DFT results

r2SCAN meta-GGA run on BaPdZnSi2 in I-4m2 finished: average QTAIM atomic volume of Ba = 23.6 Å^3, average QTAIM atomic volume of Pd = 21.0 Å^3, average QTAIM atomic volume of Zn = 15.4 Å^3, average QTAIM atomic volume of Si = 20.0 Å^3
r2SCAN+U+rVV10 run on VF4 in Cmmm finished: band gap pressure coefficient = -53.3 meV/GPa, calculated ∂Eg/∂(ln V) = 1.02 eV, calculated derivative of the smallest direct gap with respect to ln V = 0.36 eV, logarithmic volume derivative of the magnetic moment = 0.04, bulk modulus −V(∂P/∂V) = 19.1 GPa
r2SCAN+U run on RbFeOsO6 in P312 finished: first-neighbor distance r(Os–O) = 1.85 Å, first-neighbor distance r(Fe–O) = 2.00 Å, first-neighbor distance r(Rb–O) = 2.90 Å
r2SCAN+U+rVV10 run on NaPb2MnCl8 in P2/m finished: volume per atom = 27.1 Å³/atom